Q: What does mBEEF give for Mg$_6$Sc$_6$Zr$_2$Ti in Fmmm (remark: doubtful: it includes the strain energy of another functional's geometry)?
A: The energy of mixing from Mg2Sc2Zr and Mg2Sc2Ti in the I4/mmm structure is 2.708 meV/atom.

Task: estimate the hybrid DFT (HSE06) result for nitrogen replacing oxygen (site 1 of 2) in Sr$_3$IrO$_6$ in R-3 (1 out of 24) (remark: not the ground state).
Answer: computed widest gap near the Fermi level 1.649 eV, computed gap between filled and empty levels 1.649 eV, net spin moment of the cell 9 μB and largest spin moment on one atom 1.480 μB

Q: What does DFT (r2SCAN) give for Mg$_3$PtAl$_3$Ge$_2$ in P-62m?
A: The lattice constant a is 6.735 Å, the lattice constant c is 4.013 Å, the density is 5.207 g/cm³, the mean distance to the nearest neighbour is 2.631 Å and the shortest distance between two atoms is 2.587 Å.

Task: estimate the PET-OMat-S (machine-learned potential) result for mixed-valence perovskite CsAuBr3(100) (7.6 Å film).
Answer: surface energy 0.06 J/m²

Task: estimate the r2SCAN+rVV10 result for Fe substituting for Ni in cubic RbNiF3 in Pm-3m (1 in 6) (remark: doubtful: the run may have ended in a false, metastable or unconverged electronic or spin state).
Answer: net spin moment of the cell 2 μB and largest spin moment on one atom 3.530 μB

Q: What does DFT-LDA give for a neutral thallium monovacancy in TlPdF$_3$ in Pm-3m (40-atom supercell, referenced to the pure elements) (remark: doubtful: it includes the strain energy of another functional's geometry)?
A: The formation energy is 1.77 eV.

Q: What does MS-PBEl give for the (110) LaYAgCu surface in F-43m (thickness t = 7.6 Å)?
A: The work function is 2.90 eV.

Q: What does DD-RSH-CAM give for germanium replacing carbon (site 3 of 3) in AgC$_4$N$_3$ in Ima2 (1 out of 32)?
A: The computed gap between filled and empty levels is 2.848 eV.